DFT results

According to GGA-PBEsol, GaIn₂PAs₂ (Cm) (-1% uniaxial strain along [001]) has a volume of 25.2 Å³/atom.

According to GGA-PBEsol, a sheet of PbBrI has a lattice constant a of 4.452 Å, a mean distance to the nearest neighbour of 3.089 Å and a height between the outermost atoms of 3.522 Å.

At the GGA-PBEsol level, CrTaP₈ (C2) (-1% biaxial strain in the (001) plane) shows a density of states within about 0.2 eV of the Fermi level of 0.250 states/eV per atom, an energy relative to the unstrained cell of 3.893 meV/atom and a mean in-plane stress, positive in tension of -3.934 GPa.

According to GGA-PBEsol, AlGa₆P₃As₄ (R3m) (+2% biaxial strain in the (0001) plane) has a strain normal to the (0001) plane of -0.897 %.

According to EAM (force field), Al₁₀MoW (P312) (+2% uniaxial strain along [11-20]) has a volume of 17.1 Å³/atom.

According to PBEsol0, cubic strontium titanate has a calculated smallest direct gap of 4.362 eV. In experiments on it, the smallest direct gap is 3.75 eV (cubic perovskite).

According to GGA-PBE, a sheet of niobium diselenide (remark: without LO-TO splitting) has a highest zone-center phonon frequency of 284 cm-1.

According to r2SCAN+rVV10, In₈TeSSe₆ (P3m1) has a hole mass (harmonic mean over directions) of 0.344 m_e.